DFT results

Crystal; Symmetry; Case; Method; Density of states within about 0.4 eV of the Fermi level [states/eV per atom]
Ca8PdAu5; I-4, no. 82; neutral vacancy on the Au sublattice (site 1 of 2), periodic cell with 28 atoms; r2SCAN; 0.537